DFT results

orthorhombic perovskite VScO₃
functional: r2SCANh
E_g (r2SCANh): 1.90 eV
difference between the direct and fundamental band gaps (r2SCANh): 0.03 eV

Ba2Sr2Ni8CrV7O32 in P1
functional: r2SCANh
E_g (r2SCANh): 1.91 eV
difference between the direct and fundamental band gaps (r2SCANh): 0.00 eV